Task: estimate the r2SCAN result for a neutral vacant selenium site (site 1 of 2) in monoclinic Pb3SSe2 in P2_1/m (supercell size: 24 atoms, reference: pure elements).
Answer: defect formation energy 2.6 eV

Task: estimate the PBEsol result for a neutral rhodium-on-cobalt antisite defect in tetragonal CoRhScSi2 in I-4m2 (supercell size: 25 atoms, reference: pure elements).
Answer: defect formation energy -0.6 eV

Q: What does PBEsol give for a neutral C interstitial in V6RhCu in Pm-3 (32-atom cell, from the pure elements)?
A: The defect formation energy is 1.2 eV.

Task: estimate the r²SCAN+SOC result for a neutral Zr vacancy in Zr2Ti3C5 in R-3m (40-atom cell, from the pure elements) (remark: doubtful: it includes the strain energy of another functional's geometry).
Answer: defect formation energy 9.3 eV

Q: What does HSE06+D3(BJ) give for a neutral vacant carbon site in monoclinic HgC4N2H4Br2 in C2/m (supercell size: 26 atoms, reference: pure elements) (remark: doubtful: it includes the strain energy of another functional's geometry)?
A: The defect formation energy is 3.1 eV.

Q: What does PBEsol+D3(BJ) give for a neutral gallium-on-arsenic antisite defect (site 2 of 4) in monoclinic Ga3PAs2 in Pm (supercell size: 24 atoms, reference: pure elements) (remark: doubtful)?
A: The defect formation energy is 1.7 eV.

Q: What does MACE-MPA-0 (machine-learned potential) give for a neutral argon interstitial in zinc-blende GaSb in F-43m (32-atom cell, Sb-rich growth conditions)?
A: The defect formation energy is 1.1 eV.

Task: estimate the MACE-MPA-0 (machine-learned potential) result for a neutral Fe-on-P antisite in YFe2GeP in I4mm (25-atom cell, from the pure elements).
Answer: defect formation energy 2.8 eV

Task: estimate the WC result for a neutral bromine-on-chlorine antisite defect in tetragonal Li2ClBr in P-4m2 (supercell size: 32 atoms, reference: pure elements) (remark: doubtful: it includes the strain energy of another functional's geometry).
Answer: defect formation energy 0.4 eV

Task: estimate the PBEsol result for a neutral O vacancy (4-fold site) in Cu2MoO5 in C2/m (32-atom cell, from the pure elements) (remark: doubtful).
Answer: defect formation energy 1.6 eV

Task: estimate the PBEsol result for a neutral vacant zinc site (next to 4 Te) in trigonal Zn2CdSTe2 in P3m1 (supercell size: 24 atoms, reference: pure elements) (remark: doubtful).
Answer: defect formation energy 2.2 eV

Task: estimate the r²SCAN+rVV10 result for a neutral vacant iridium site in rhombohedral GaZnIrSr in R3m (supercell size: 32 atoms, reference: pure elements).
Answer: defect formation energy 1.3 eV

Task: estimate the r²SCAN+D4 result for a neutral Cu vacancy in CuSeO4 in C2/c (36-atom cell, from the pure elements) (remark: doubtful: it includes the strain energy of another functional's geometry).
Answer: defect formation energy 4.2 eV

Task: estimate the r2SCAN result for a neutral phosphorus-on-arsenic antisite defect (site 4 of 5) in triclinic GaIn7P3As5 in P1 (supercell size: 32 atoms, reference: pure elements).
Answer: defect formation energy 0.0 eV

Q: What does HSE06 give for a neutral Mg vacancy (site 1 of 4) in Mg7CuO8 in P4/mmm (32-atom cell, from the pure elements) (remark: doubtful: it includes the strain energy of another functional's geometry)?
A: The defect formation energy is 5.4 eV.

Q: What does PET-OMat-S+D3(BJ) (machine-learned potential) give for a neutral vacant mercury site in tetragonal Zn4HgS5 in I-4 (supercell size: 40 atoms, reference: pure elements)?
A: The defect formation energy is 2.7 eV.